First-principles data

gaseous SnMe2(OH), name: hydroxodimethyltin by ωB97M-V//ωB97X-D3(BJ) → Sn 5p character of the excess-electron orbital in the relaxed anion 48 %, Sn 5s character of the excess-electron orbital in the relaxed anion 24 %, C 2p character of the excess-electron orbital in the relaxed anion 16 %, H 1s character of the excess-electron orbital in the relaxed anion 6 %, RMS orbital radius of the additional electron in the relaxed negative ion 2.0 angstrom
Si(001)-(2×1) with all other surface sites capped by Br, reaction SiH2Cl2(g) → SiHCl2* + H* (dissociative adsorption) at the two atoms of one dimer (bare Si and bare Si), lateral cell area of 2.36 nm² by r²SCAN+rVV10 (remark: not checked against measurements) → E_ads before reaction (negative = bound) -0.65 eV, reaction energy with the separated reactants as the zero of energy, to the product -2.23 eV
near-interface dangling-bond defect on a Si atom bonded to three C atoms, in SiO2 on the polar (0001)/(000-1) surfaces of 4H-SiC, 0.8 Å into the 4H-SiC from interface 1, the Si face, (0001), of 4H-SiC against SiO2, total charge 0, reaction: Si-Cl + H2O → Si-OH + HCl by r²SCAN+rVV10 (remark: one path at one site in one model; an end point may not be fully relaxed; not checked against measurements) → energy of the reaction's starting structure, taking the isolated uncharged passivated site plus H2O in vacuum as zero -0.27 eV, ETS − [E(neutral passivated site) + E(H2O, gas)] 1.23 eV
Ga-Zn-O in the amorphous phase (Ga:Zn at. ratio 1:1), O atom (neighbours Ga at 1.89 Å (which has 4 O), Zn at 2.02 Å (3 O), Ga at 2.04 Å (4 O), Zn at 2.19 Å (4 O); 2.15 Å from the defect) at an O vacancy (charge +1; the missing O was bonded to 1 Ga and 2 Zn; nearest metals Ga at 1.6 Å, Zn at 1.9 Å, Zn at 1.9 Å, Zn at 3.4 Å and Zn at 3.5 Å) by HSE06 on r²SCAN geometries (remark: a learned potential made the glass; this form is never the stable one in HSE06) → s-orbital spin population in the atom's PAW sphere 0.009 electrons, p contribution to the atom's net spin in its projector augmented-wave (PAW) sphere 0.043 electrons
MeOH adsorbed on hydroxylated monoclinic HfO2(-111), with 2.3 terminal OH, 2.3 bridging OH and 2.3 H2O per nm², non-dissociative adsorption, θ = 0.76 nm⁻² by r²SCAN+rVV10 → adsorbate charge state from Bader charge analysis (net charge, electron gain negative) 0.03 e, E_vac(after adsorption) − E_vac(before adsorption) -0.42 eV
V_O-2H complex in a-InGaZnO with In:Ga:Zn = 2:1:2 by HSE06 (relaxed in HSE06) (remark: a learned potential made the glass; not checked against measurements) → site-to-site variation (standard deviation) of the lowest single-step migration energy, H moving among metals at charge 0 0.16 eV
reaction Al(CH3CH(CH3)O)(N(CH3)2)* → Al(CH3CH(CH3)O)* + N(CH3)2* on Al-terminated γ-TiAl(110) by rev-vdW-DF2 (remark: this method puts whole depositions too far uphill) → reaction energy relative to isolated adsorbed species, without coadsorbate interactions 0.58 eV
Σ29 (520)[001] symmetric tilt grain boundary in diamond-cubic C by r2SCAN (remark: not checked against measurements) → grain boundary formation energy 3.418 J/m2, GB excess volume per unit area 0.11 angstrom
bare, unpassivated (110) NiAl, F atom (bonded to 2 Al of the surface; one of 2 alike) of reacted NF3 (split into N (on Al and Ni) and 3 × F (on Al)), adsorbate coverage of 1.08 per nm² by r²SCAN on r²SCAN+rVV10 geometries (remark: other products may be lower) → ground-state q_Bader(F) -0.93 e, Bader charge on core-ionised F, counting the hole's positive charge -0.15 e, adsorbate's uptake of Bader electrons in response to core ionisation (overstates the charge transfer) 0.28
MoH(CO) adsorbed on the Mo(110) surface by RPBE//rev-vdW-DF2 (remark: the same calculation in rev-vdW-DF2 missed its lab check) → reaction energy to form it from solid molybdenum and gaseous CH4, H2O and H2 1.38 eV
amorphous InGaZnO4, O atom (bonded to 1 In, 1 Ga and 2 Zn; 3.50 Å from the defect) at an O vacancy (charge +2; the missing O was bonded to 2 In, 1 Ga and 1 Zn; nearest metals Ga at 2.1 Å, In at 2.4 Å, Zn at 2.6 Å, In at 2.8 Å and Zn at 3.2 Å) by LAK on r²SCAN geometries (remark: such values missed their lab check; a learned potential made the glass; includes a lasting rearrangement of the glass) → nuclear quadrupole coupling constant C_Q of ¹⁷O 2.93 MHz
gas-phase ion-pair formation e⁻ + Mo(NtBu)2Me2 → Mo(NtBu)Me2⁻ + NtBu⁺ (rearranged) + e⁻ by B2GP-PLYP-D3(BJ)//ωB97X-D3(BJ) (remark: not checked against measurements; a ground state's spin is unsure) → Eth (thermochemical, 0 K) 10.91 eV
fully strained (unrelaxed in-plane) epitaxial Ag layer on Ta(100), 2 atomic layers thick by r²SCAN+rVV10 → work function Φ 3.86 eV, min. distance, first deposited layer to substrate tantalum atoms 2.89 angstrom, Bader partial charge per atom in the first layer -0.44 e, unsigned Hirshfeld spin moment per atom in the outermost layer 0.00 Bohr magnetons, d-band center (εd) of the topmost layer relative to EF -4.41 eV
aniline adsorbed on bare α-MoO3(010), coverage 0.77 per nm², intact by rev-vdW-DF2//r²SCAN+rVV10 (remark: the gap nearly closes, so it's sensitive to the cell and method) → ΔE_ads (negative means binding) -0.76 eV
gas-phase reaction SiF3(iPr-amd) → SiF3 + iPr-amd, iPr-amd: N,N'-diisopropylacetamidinato by r²SCAN-D4//PBE0-D3(BJ) (remark: not checked against measurements) → BDE at 298 K 433.4 kJ/mol
Si:HfO2 in the antipolar Pbca phase, 6.25 cation% Si, +3% biaxial strain relative to the polar phase's (111) plane, lowest-energy orientation for this phase, one Hf30Si2O64 SQS cell by LDA (remark: not checked against measurements) → energy difference ΔE w.r.t. the monoclinic (m) film 78.5 meV per formula unit
the aqueous equilibrium [Mn(OH)2(H2O)4]⁺ ⇌ [Mn(OH)3(H2O)3] + H⁺ by PBE0-D3(BJ)/SMD//B3LYP-D4 with no outer waters and a literature proton hydration energy (remark: the same calculation in ωB97M-V/SMD missed its lab check; the method's mean absolute error on like measurements is 4.1 log units) → −log Ka at 25 °C 5.2
a-SiC:H (42 at.% H, Si40C44H60), reaction Si-CH3 + H2O → Si-OH + CH4 of one molecule with one Si-CH3 bond, one reaction site selected for a low transition state, bond length 1.85 Å, 4 C on the attacked Si, 3 H and 1 Si on the leaving C, angles to that bond at C of 105°, 111° and 116° by r²SCAN+rVV10 (remark: not checked against measurements; the glass is a bond-switching model) → insertion energy of the intact molecule from the gas phase to a site beside the bond in the empty glass -0.52 eV
CHC adsorbed on Si-terminated CoSi2(111) by RPBE//rev-vdW-DF2 (remark: the same calculation in rev-vdW-DF2 missed its lab check) → formation energy referenced to gas-phase CH4 and H2 3.84 eV
N_O in amorphous In-Ga-Zn-O (In:Ga:Zn = 1:2:1), 3-fold O site, pre-defect distances 1.82/1.90 Å to Ga and 2.20 Å to In by DD-PBE0 (remark: a learned potential made the glass; not checked against measurements, and a related check on crystals missed; one site in one model) → (+/-) thermodynamic transition level below the conduction band edge 1.47 eV, (+/-) thermodynamic transition level above the valence band edge 2.34 eV
silylated SiO2 (α-cristobalite, (101) face) with 2.4 –OSi(CH₃)₃ and 2.4 residual OH per nm², surface C atom (bonded to 3 H and Si; 1.9 Å below the surface's top heavy atom; one of 2 alike) by r²SCAN ΔSCF on r²SCAN+rVV10 geometries (remark: its lab check passed, but had no case like this; one of several forms of this termination) → C 1s binding energy (referenced to the vacuum level, calibrated to one measured line) 288.60 eV
free pair of neutral palladium and platinum atoms, lowest-energy state found, ratio of the interatomic potential to the unscreened nuclear repulsion by scalar-relativistic r²SCAN (remark: not checked against measurements; lacks spin-orbit coupling, which matters here) → screening function φ(1.8 Å) 0.000118, screening function φ(2 Å) -3.78e-05, screening function φ(2.2 Å) -0.000102
hydroxylated monoclinic ZrO2(-111), with 4.5 bridging OH per nm², reaction C3H9Si* + H2 → C3H10Si + H* at a full inhibitor layer of (dimethylamino)trimethylsilane (bound by SiMe3(NMe2) + H* → SiC3H9* + C2H7N; 3.0 per nm²), 1.33 nm² cell by r²SCAN+rVV10 → bond distance of the new H-O bond in the final state 0.96 angstrom
the aqueous cleavage of the Si-O bond of Si(OH)3-OSiH3 (a cluster model of SiO2) by OH⁻, 3 further explicit waters, etchant at 1 mol/L, associative path by r²SCAN-D4/SMD//B3LYP-D4 (remark: this method missed its lab check; the change with temperature is unreliable) → log₁₀(k_TST/s⁻¹) per bond (80 °C, [etchant] = 1 M) 4.1
B-doped layered hexagonal Al0.75Sc0.25N (8.33% of cation sites, layers held flat), εxx = εyy = +3% referred to the wurtzite phase's (0001) plane, one SQS realization, Al32Sc12B4N48 by LDA (remark: not checked against measurements) → energy relative to the wurtzite film 77.4 meV per formula unit
the gas-phase dissociative electron attachment e⁻ + HfMeF → HfMe + F⁻ by r²SCAN-D4//ωB97X-D3(BJ) (remark: not checked against measurements; the spin-orbit correction may lower a closed shell slightly too much) → Eth (thermochemical, 0 K) 3.66 eV
oxidative addition Pt(CH3)2(CO)(g) + NH3(g) → PtH(CH3)2(NH2)(CO)(g) by transition-state theory with Eckart tunneling on r²SCAN-D4//ωB97X-D3(BJ) (remark: the same calculation in ωB97M-V missed its lab check on rates; may be far slower at low pressure) → decadic logarithm of the reaction rate constant in cm³ per molecule per second at 100 °C in the high-pressure limit -25.3, decadic logarithm of the reaction rate constant in cm³ per molecule per second at 200 °C in the high-pressure limit -22.8, decadic logarithm of the reaction rate constant in cm³ per molecule per second at 300 °C in the high-pressure limit -21.1, decadic logarithm of the reaction rate constant in cm³ per molecule per second at 400 °C in the high-pressure limit -19.9
perovskite polymorph of LaLuO3, P21/m film in (001) orientation, strained -2% along both in-plane directions by r²SCAN+rVV10 (remark: not checked against measurements; 4f levels left out) → normalised weight w_O at the valence band edge 0.91, normalised weight w_Lu at the valence band edge 0.08, La-projected weight of the conduction band edge 0.67, Lu-projected weight of the conduction band edge 0.30
CH3CCHC adsorbed on Ru(10-15) by optB88-vdW//rev-vdW-DF2 (remark: the same calculation in rev-vdW-DF2 missed its lab check) → formation energy referenced to gas-phase CH4 and H2 2.57 eV
gaseous NbBr2⁻, quintet, anion of: niobium dibromide by ωB97X-D3(BJ) (remark: a ground state's spin is unsure) → harmonic vibrational frequency of mode 3 of 4 (ascending order) 175 cm-1, harmonic vibrational frequency of mode 4 of 4 (ascending order) 257 cm-1
amorphous InGaZnO_x (In/Ga/Zn molar ratio 3/2/1), O atom (bonded to 1 In, 2 Ga and 1 Zn; 3.70 Å from the defect) at an O vacancy holding one H (charge -1; as H on metal; the missing O was bonded to 2 In and 1 Zn; nearest metals In at 2.0 Å, Zn at 2.3 Å, In at 2.5 Å, Ga at 2.8 Å and Ga at 3.4 Å) by HSE06 on r²SCAN geometries (remark: such values missed their lab check; a learned potential made the glass; it may ionize in a larger cell; metals trap two of the electrons, and in HSE06 such forms are almost never as stable as charge +1) → nuclear quadrupole coupling constant C_Q of ¹⁷O 3.48 MHz
subsurface N interstitial in Pt(111), weakest-bound of 2 N_ads per cell (4.2 nm⁻²) taken to its lowest-energy N_sub site ≤ 2.15 Å deep, the rest remaining N_ads by rev-vdW-DF2 (remark: this method missed its lab check on pure metals; reference state: metastable, as a structure with two adatoms bonded lies lower) → relative energy (on-surface nitrogen taken as zero) 0.64 eV